DFT results

Na2HSiTe3O12F (Cm) / the study of doping limits (r2SCAN, against HSE06's band edges) / p-type doping limit above the valence-band top: 1.91 eV
AgSb$_{2}$Se$_{6}$(20$\bar{2}$1) surface (No. 162) / r2SCAN+rVV10 / surface energy: 0.34 J/m²
KSr$_{3}$Pb$_{3}$Cl$_{13}$ (No. 146) / an optimally tuned hybrid (PBE-based, with a spin-orbit correction) / computed excess of the least direct gap over the band gap, by the optimally tuned hybrid: 0.01 eV
MgRhAl (Imm2) / DFT-PBEsol / energy of formation: -0.59 eV per atom